First-principles data

CH3CHI on (CH3)3CN/Mo(110) at a precoverage of 2.9 (CH3)3CN/nm², cell cross-section 1.75 nm^2 by RPBE//rev-vdW-DF2 (remark: the same calculation in rev-vdW-DF2 missed its lab check on clean surfaces) -> formation energy (against CH4(g), HI(g) and H2(g)) 3.96 eV
gaseous Mo(vtms)(CO)4, name: tetracarbonyl(vinyltrimethylsilane)molybdenum by G0W0@ωB97X-D3(BJ)//ωB97X-D3(BJ) (remark: not checked against measurements; a structure keeps a stray imaginary mode) -> binding energy of occupied level 7 (counted from the highest, with levels of like energy grouped) 13.4 eV, binding energy of occupied level 8 (counted from the highest, with levels of like energy grouped) 14.0 eV, binding energy of occupied level 9 (counted from the highest, with levels of like energy grouped) 14.4 eV, binding energy of occupied level 10 (counted from the highest, with levels of like energy grouped) 14.6 eV, binding energy of occupied level 11 (counted from the highest, with levels of like energy grouped) 14.9 eV, binding energy of occupied level 12 (counted from the highest, with levels of like energy grouped) 15.0 eV
a shorted capacitor of polar (Pca21) Hf0.5Zr0.5O2 (001) between Cr(110) electrodes, 8 cation planes thick, ordered alloy, bcc Cr strained to fit the film, abrupt single-domain model, polarization counted from cubic fluorite, at the interface that the polarization points away from by r2SCAN+rVV10 (remark: not checked against measurements; the electrode is strained by up to 5.4%) -> distance from the film's outermost cations to the electrode's first plane 2.71 Å, buckling of the electrode's first plane 0.30 Å, Bader charge of the nearer half of the electrode 3.56 e/nm², mean Bader charge of the film's outermost O -1.30 e, greatest height of the film's O beyond its outermost cations 1.41 Å
CHOH on Ru(0001) in the presence of preadsorbed acac (2.5 ligands/nm²), 1.59 nm² cell, acac: acetylacetonate by rev-vdW-DF2 (remark: this method missed its lab check on clean surfaces; an adsorbed state may be short-lived; the clean surface's cell may differ in width) -> change in adsorption energy from the clean surface (positive if weaker) 0.06 eV